DFT results

Compound & Space group & Method & Spectral reflectance R(λ) at 450 nm [%] & Spectral reflectance R(λ) at 550 nm [%] & Spectral reflectance R(λ) at 633 nm [%] & Spectral reflectance R(λ) at 650 nm [%] \\
\hline
La2Mg6Zn3 & P-62m & r²SCAN & 56 & 66 & 66 & 66 \\
Ir4PdB4 & P-1, No. 2 & r²SCAN & 43 & 46 & 47 & 47 \\